* W4Se5Te3 (space group Cm), +1.6% biaxial strain in the (100) plane: PET-OMAD-S+D3(BJ) (machine-learned potential) V/N 20.9 Å3/atom
* CaCdSn2 (space group P4/mmm), +2.4% biaxial strain in the (001) plane: DFT (PBE) V/N 27.0 Å3/atom
* Cd5Se4Te (space group I-4m2, no. 119): r2SCAN+rVV10 V/N 29.8 Å3/atom
* Tl2ClBr (space group P4/mmm, no. 123): DFT (PBEsol) V/N 33.5 Å3/atom